Calculated properties

crystal & symmetry & theory & calculated VBM–CBM gap [eV] \\
\hline
magnesium tantalum aluminum boride Mg₂TaAlB₈ & P6/mmm & r²SCAN & 0.0 \\